DFT results

RuCuO4 (P21/c)
functional: GGA-PBEsol
remark: without LO-TO splitting
highest zone-center phonon frequency: 737 cm-1